{"compound": "(110) face of germanium capped with hydrogen atoms", "system": "reaction GeCl2(g) + H* → GeHCl2* (insertion in a surface bond) at a surface Ge atom, 1.36 nm² cell", "method": "rev-vdW-DF2//r²SCAN+rVV10", "remark": "not checked against measurements", "precursor-state adsorption energy before reaction (negative = bound) [eV]": -0.57, "reaction energy relative to the separated reactants [eV]": -0.80}
{"compound": "clean (0001) surface of ruthenium", "system": "surface Ru atom (bonded to H and 9 Ru, and to C of the adsorbate; 0.1 Å above the adsorbate-free surface's top heavy atom) beside the adsorbed product of the step NMe2* → MeN=CH2* + H* (earlier: NMe2 is adsorbed alone), coverage 0.99 per nm²", "method": "r²SCAN+rVV10", "remark": "the product may have lower forms", "d(Ru–H) [angstrom]": 1.83, "d_min(Ru–Ru) [angstrom]": 2.65, "maximum bond distance r_max(Ru–Ru) [angstrom]": 2.74, "ruthenium–carbon bond distance to the adsorbate [angstrom]": 2.12}
{"compound": "splitting of chemisorbed AlClF into adsorbed AlF and a chlorine adatom on Al-terminated Al3Ta(110)", "method": "r²SCAN+rVV10//rev-vdW-DF2", "remark": "the same calculation in rev-vdW-DF2 missed its lab check", "activation energy from the adsorbed reactant [eV]": 0.88}
{"compound": "Si dangling bond bonded to two O atoms and one Si atom near the interface between SiO2 and Si(001) in model 2", "system": "0.9 Å into the amorphous SiO2 from interface 1, total charge -1, reaction: Si-H → H in one of that atom's back bonds", "method": "r2SCAN meta-GGA", "remark": "one path at one site in one model; the bonds that change differ from those named; only H's modes are counted; the same calculation in HSE06 missed its lab check", "ZPE correction to the forward barrier (H) [eV]": -0.057, "change in forward barrier height due to zero-point energy, deuterated [eV]": -0.040, "ZPE correction to the reverse activation energy (H) [eV]": -0.023, "ZPE correction to the reverse activation energy (D) [eV]": -0.016, "change in reaction energy due to zero-point energy, for hydrogen [eV]": -0.034, "zero-point energy correction to the reaction energy, with deuterium [eV]": -0.024}